Q: What does LAK give for LiMgP [Pnma]?
A: The enthalpy of formation is -0.9 eV/atom.

Task: estimate the r2SCAN+U+rVV10 result for rhombohedral iron trifluoride.
Answer: total magnetic moment per atom 0.0 μ_B/atom